Computed values

Task: estimate the r2SCAN+rVV10 result for wurtzite GaN with Ge on 12.5% of the cation sites and compensating vacancies on 4.17% of the cation sites (stress-free, one quasi-random Ga40Ge6N48 cell, uniform polarization reversal through the layered hexagonal structure).
Answer: saddle-point volume per cation site 22.01 Å³, (c/a)_TS 1.432 and computed energy gap (at the transition state) 1.64 eV

Task: estimate the r2SCAN+rVV10 result for wurtzite AlN with In on 16.7% of the cation sites, with the dopants filling adjacent basal planes in turn (stress-free, Al40In8N48 cell).
Answer: average volume per cation 22.31 Å³, axial ratio 1.619 and mean wurtzite u value 0.3777

Q: What does r2SCAN+rVV10 give for gadolinium-doped zinc blende AlN, 8.33 at.% on the cation sublattice (zero stress, one Al44Gd4N48 special quasirandom structure (SQS))?
A: The average volume per cation is 21.92 Å³.

Q: What does r2SCAN+rVV10 give for polar orthorhombic (Pca21) HfO2 with Al on 6.25% of the cation sites and compensating vacancies on 1.56% of the O sites ((001) film at 0% biaxial strain, one quasi-random Hf30Al2O63 cell)?
A: The average volume per cation is 32.85 Å³, the average polar anion displacement relative to the fluorite structure is 0.242 angstrom and the σin-plane, mean (+ tensile, − compressive) is 0.1 GPa.

Task: estimate the r2SCAN+rVV10 result for chromium-doped AlN, rocksalt phase, doping level 16.7% of cation sites (zero stress, one Al40Cr8N48 special quasirandom structure (SQS)) (remark: an electronic state is unsure).
Answer: average volume per cation 16.72 Å³ and net cell spin moment with initial moments aligned parallel 24 Bohr magnetons

Task: estimate the r2SCAN+rVV10 result for wurtzite Al0.67Sc0.33N with Lu on 12.5% of the cation sites (stress-free, one quasi-random Al26Sc16Lu6N48 cell).
Answer: average volume per cation 24.24 Å³, axial ratio 1.480 and mean wurtzite u value 0.4064

Q: What does r2SCAN+rVV10 give for polar orthorhombic (Pca21) Hf0.5Zr0.5O2 with Y on 6.25% of the cation sites and compensating vacancies on 1.56% of the O sites ((111) film at -1% biaxial strain, one quasi-random Hf15Zr15Y2O63 cell, uniform polarization reversal with oxygen crossing the cation planes, through Pbcm)?
A: The saddle-point volume per cation site is 32.96 Å³ and the computed energy gap (at the transition state) is 3.86 eV.

Q: What does r2SCAN+rVV10 give for Sc-doped wurtzite AlN with Sc on 25% of cation sites, confined to alternate (0001) planes (unstressed, Al36Sc12N48 simulation cell, collective (uniform) polarization switching through a layered hexagonal intermediate structure)?
A: The saddle-point volume per cation site is 21.45 Å³, the (c/a)_TS is 1.288 and the computed energy gap (at the transition state) is 2.81 eV.